Simulation summary

Task: estimate the MACE-MPA-0+D3(BJ) (machine-learned potential) result for HfSSe [P3m1] (ε_biax = -1% in the (0001) plane).
Answer: lowest Γ-point phonon frequency excluding acoustic modes (imaginary reported as negative) 130.3 cm^-1

Q: What does PET-OMat-S (machine-learned potential) give for BiCuSeO [P4/nmm] (at 5 GPa)?
A: The lowest Γ-point phonon frequency excluding acoustic modes (imaginary reported as negative) is 60.68 cm^-1.